Simulation summary

When Co4GeSi3 [Amm2] is calculated with PBEsol, the length of lattice vector a is 3.405 Å, the unit cell dimension b is 5.545 Å, the unit cell dimension c is 9.545 Å, the crystal density is 7.234 g/cm³, the mean nearest-neighbour (NN) spacing is 2.332 Å and the average distance between Co and its 6 nearest neighbours is 2.360 Å. When Hf₂SnGeO₈ [No. 71] is calculated with r2SCAN (remark: doubtful: it includes the strain energy of another functional's geometry), the formation energy per atom is -2.85 eV atom⁻¹. We ran PBEsol on the Ga_Si defect in LuScSi₂O₇ [No. 5] (site fraction 1/8) and found that its length of lattice vector a is 6.606 Å, its unit cell dimension b is 8.680 Å, its unit cell dimension c is 4.745 Å, its mean dopant–neighbour distance over the 4 closest atoms is 1.822 Å and its relative change in volume per atom is 1.395 %. We ran PBE on GaAlB₂N₄ [No. 8] and found that its m_e* is 0.73 m0. We ran PBE on the neutral Se_W defect (site 2 of 2) in NbW₂MoSe₈ [No. 25] (24-atom cell, chemical potentials of the pure elements) (remark: doubtful: it includes the strain energy of another functional's geometry) and found that its E_form is 4.99 eV. When the (001) face of B20 NiSi (6.8 Å thick) is calculated with PBE, the γ_surf is 0.86 J m⁻². We ran PBEsol on fcc Ca [No. 225] and found that its density of states within about 0.4 eV of the Fermi energy is 1.169 states/eV per atom, its direction-averaged Drude plasma frequency is 4.087 eV and its orientation-averaged ρλ product is 11.87 10⁻¹⁶ Ω m². We ran PBE on ZnSnAs₂ [No. 156] (remark: doubtful) and found that its VRH shear modulus G is 25.58 GPa, its E_VRH is 65.55 GPa, its elastic modulus C11 is 94.29 GPa, its elastic modulus C12 is 40.25 GPa, its elastic modulus C13 is 21.02 GPa and its elastic modulus C33 is 97.68 GPa. Experiment gives ZnSnAs2 (I-42d) a Young's modulus of 98 GPa. When the (112̄0) face of ordered Cd₀.₅Hg₀.₅Te [No. 160] (9.2 Å thick) is calculated with PBEsol, the valence band maximum below the vacuum level is 5.08 eV. When Al4B4N4AsP3 [P-6m2] is calculated with PBE+D3(BJ), the cell volume per atom is 14.3 A^3/atom. When the P_Si defect (site 3 of 8) in SnGeSi₄ [No. 8] (site fraction 1/24) is calculated with r2SCAN, the density of states within about 0.4 eV of the Fermi energy is 0.102 states/eV per atom. When sinoite (Si₂N₂O) is calculated with MACE-MPA-0 (machine-learned potential), the incompressibility is 128 GPa.